First-principles data

| Formula | Space group | Case | Theory | Remark | E_ads(dissociated H₂O, adjacent fragments, RPBE) [eV] |
|---|---|---|---|---|---|
| rock-salt TiN | Fm-3m | (100) surface | RPBE | on (100), O next to Ti, H to N | -0.05 |